Zn2TiGeN4 (I-4) by DFT (r2SCAN) => heat of formation -0.7 eV/atom
TlBaAsO4 (P2_12_12_1) by HSEsol => heat of formation -1.9 eV/atom
Ba2Al6S11 (P1) by DFT (r2SCAN) => heat of formation -1.6 eV/atom
delafossite cuprous ferrite (R-3m) by r2SCAN+U+rVV10 => heat of formation -1.3 eV/atom; vs experimental value: formation enthalpy -127.3 kcal/mol (single crystal, 298 K)
Rb5Nb4VO15 (Pm) by r2SCAN+rVV10 => heat of formation -2.7 eV/atom
Li2CoSnO4 (I-4m2) by r2SCAN+U => heat of formation -1.9 eV/atom
CmPdAl (P-62m) by DFT (r2SCAN) => heat of formation -0.8 eV/atom
Ba2SnB2S6 (P-3) by DFT (r2SCAN) => heat of formation -1.2 eV/atom
Mn2GeO6 (P-42_1m) by DFT (r2SCAN) => heat of formation -1.9 eV/atom
EuPt2Al2 (Fmmm) by DFT (r2SCAN) => heat of formation -1.0 eV/atom
PrPdSn (Pnma) by DFT-PBE => heat of formation -0.9 eV/atom
MnFeCoNi5 (Pmmm) by DFT (r2SCAN) => heat of formation -0.1 eV/atom
Ni8Os6Be15 (Fm-3m) by DFT (r2SCAN) => heat of formation -0.3 eV/atom
Hf2TiCo4Sn (I4/mmm) by DFT (r2SCAN) => heat of formation -0.3 eV/atom
CuCdPS4 (Pna2_1) by DFT (r2SCAN) => heat of formation -0.5 eV/atom
BaThAt6 (P1), NSP calculation by DFT (r2SCAN) => heat of formation -1.4 eV/atom